At the PBEsol level, TaV7 [I4/mmm, #139] ([001], [100] shear strain component = +3%) shows an electronic density of states near the Fermi level (within about 0.2 eV) of 1.708 states/eV per atom, an E(ε) − E(0) of 1.133 meV/atom and a shear stress σs of 0.812 GPa. According to PBEsol, NbRh2Al6 [Fmmm, #69] has an electronic density of states near the Fermi level (within about 0.2 eV) of 0.565 states/eV per atom. At the r²SCAN+SOC level, Ag4Sb [C2/m] shows an electronic density of states near the Fermi level (within about 0.2 eV) of 0.282 states/eV per atom. According to r2SCAN, HfCoNiSi3 [R3m, #160] (under biaxial strain of +1% in the (0001) plane) has an electronic density of states near the Fermi level (within about 0.2 eV) of 0.324 states/eV per atom, an E(ε) − E(0) of 2.453 meV/atom and an average in-plane stress (tensile positive) of 2.768 GPa. According to r²SCAN+rVV10, ScRhGe [P-62m, #189] (under uniaxial strain of -0.8% in the [11-20] direction) has an electronic density of states near the Fermi level (within about 0.2 eV) of 0.346 states/eV per atom, an E(ε) − E(0) of 0.666 meV/atom and a σ_uniaxial (tensile > 0) of -1.678 GPa. At the r2SCAN level, Sr2MgNbO6 [C2/m, #12] shows an electronic density of states near the Fermi level (within about 0.2 eV) of 0.608 states/eV per atom. At the PBEsol level, W4Fe [I4/m, #87] (at the lattice parameters of Cr4Fe) shows an electronic density of states near the Fermi level (within about 0.2 eV) of 0.774 states/eV per atom, an electron spin polarization in an energy window around EF of 3.71 % and a maximum local spin moment of 0.736 μ_B. According to HSE06, TiMoS2Te2 [P-6m2, #187] has an electronic density of states near the Fermi level (within about 0.2 eV) of 0.299 states/eV per atom.